Calculated properties

Ni3PdZr2HfAs4 [No. 6] by SevenNet-l3i5 (machine-learned potential) => incompressibility 130 GPa
Ni2PtCo3 [No. 141] by EAM (force field) => incompressibility 189 GPa
CuCoSnSe4 [Imma], on the lattice of CuCoSnS4 by r²SCAN => incompressibility 159 GPa
RuCu4Ag4 [I4/mmm] by GGA-PBEsol => incompressibility 151 GPa
LuCa3NP2 [No. 71] by GGA-PBEsol => incompressibility 75 GPa
Co5CuMo2 [No. 38] by MACE-MPA-0 (machine-learned potential) => incompressibility 232 GPa
Al2Ni3PdSc2 [No. 156] by PET-OMat-S (machine-learned potential) => incompressibility 118 GPa
IrLaCa2 [No. 63] by SevenNet-0 (machine-learned potential) => incompressibility 29 GPa
Ir2PdPtFe6 [No. 99] by MACE-MPA-0 (machine-learned potential) (remark: not the ground state) => incompressibility 176 GPa
HgMg2S2Te [No. 44], in the unit cell of Cd2HgS2Te by GGA-PBEsol => incompressibility 39 GPa
Al8AgNi6Ir [No. 65] by PET-OMat-S (machine-learned potential) => incompressibility 156 GPa
BiSc3O [No. 221], in the unit cell of Sc3InO by GGA-PBEsol => incompressibility 117 GPa
Ni2Nb [No. 71] by GGA-PBEsol => incompressibility 220 GPa
CdMgSi2As4 [No. 82] by r²SCAN => incompressibility 68 GPa
InSc6YN8 [No. 12] by SevenNet-0 (machine-learned potential) => incompressibility 194 GPa
NiW7 [No. 229] by GGA-PBEsol => incompressibility 307 GPa
AuGaS2 [P42/m], on the lattice of AuAlS2 by r²SCAN => incompressibility 15 GPa
Ti2CoNi [I4/mmm] by PET-OMat-S (machine-learned potential) => incompressibility 144 GPa
Zr2N2Te [No. 71] by GGA-PBEsol => incompressibility 117 GPa
SnCd2SiAs4 [No. 39] by PET-OMAD-S (machine-learned potential) => incompressibility 57 GPa
Sr2CdPBi [P21/m] by GGA-PBEsol => incompressibility 28 GPa
Ca2Al2S5 [P-3m1] by HSE06+D3 => incompressibility 36 GPa
VTi5C2 [No. 6] by PET-OMat-S (machine-learned potential) => incompressibility 134 GPa
MoRe4Ta2 [No. 12] by r²SCAN => incompressibility 313 GPa